Computed values

Task: estimate the r2SCAN+rVV10 result for initially clean amorphous Al₂O₃ with 2.7 O atoms per nm² replaced by S (in-plane supercell area: 1.11 nm2) (remark: a rebuilt layer, which a real surface needn't reach; one patch of a glass that a learned potential made).
Answer: energy of the highest occupied electronic state in the slab's upper half, with the vacuum level at zero -7.08 eV and LUMO level of the upper half of the slab relative to vacuum -3.62 eV

Task: estimate the r2SCAN+rVV10 result for mixed H/Br-terminated Ge(100)-(2×1), made from the one-H-per-dimer-atom surface by replacing 3.1 H per nm² with Br (in-plane supercell area: 1.28 nm2) (remark: this method missed its lab check on level shifts).
Answer: energy of the highest occupied electronic state in the slab's upper half, with the vacuum level at zero -5.83 eV and LUMO level of the upper half of the slab relative to vacuum -4.43 eV

Q: What does r2SCAN+rVV10 give for initially bare 4H-SiC(11-20), after adsorbing 22.4 H per nm² (1.07 nm² cell) (remark: a rebuilt layer, which a real surface needn't reach; this method missed its lab check on level shifts)?
A: The energy of the highest occupied electronic state in the slab's upper half, with the vacuum level at zero is -5.67 eV and the LUMO level of the upper half of the slab relative to vacuum is -2.27 eV.

Q: What does HSE06//r2SCAN+rVV10 give for initially clean monoclinic WO₃(001) with 1.8 O per nm² each replaced by 2 Cl (in-plane supercell area: 1.08 nm2)?
A: The energy of the highest occupied electronic state in the slab's upper half, with the vacuum level at zero is -8.79 eV and the LUMO level of the upper half of the slab relative to vacuum is -6.53 eV.

Q: What does HSE06//r2SCAN+rVV10 give for anatase TiO₂(001) − 1.6 O/nm² + 1.6 S/nm² (exchange on the bare surface) (in-plane supercell area: 1.28 nm2) (remark: the starting surface has a lower form)?
A: The energy of the highest occupied electronic state in the slab's upper half, with the vacuum level at zero is -6.61 eV and the LUMO level of the upper half of the slab relative to vacuum is -4.76 eV.

Task: estimate the HSE06//r2SCAN+rVV10 result for restructured clean m-ZrO₂(001) after adsorption of 0.9 HCl molecules per nm² (in-plane supercell area: 1.07 nm2).
Answer: energy of the highest occupied electronic state in the slab's upper half, with the vacuum level at zero -8.52 eV and LUMO level of the upper half of the slab relative to vacuum -2.86 eV

Task: estimate the HSE06//r2SCAN+rVV10 result for bixbyite-type Y₂O₃(111) with 3.1 HBr per nm² adsorbed on the clean surface (in-plane supercell area: 1.94 nm2) (remark: a rebuilt layer, which a real surface needn't reach).
Answer: energy of the highest occupied electronic state in the slab's upper half, with the vacuum level at zero -7.24 eV and LUMO level of the upper half of the slab relative to vacuum -1.69 eV

Task: estimate the HSE06//r2SCAN+rVV10 result for initially bare diamond(100), with symmetric dimers (2×1), after adsorbing 4.0 HF per nm² (in-plane supercell area: 1.01 nm2) (remark: r2SCAN+rVV10 missed its lab check on level shifts; r2SCAN+rVV10's magnetism here may be an artefact).
Answer: energy of the highest occupied electronic state in the slab's upper half, with the vacuum level at zero -6.83 eV and LUMO level of the upper half of the slab relative to vacuum -3.37 eV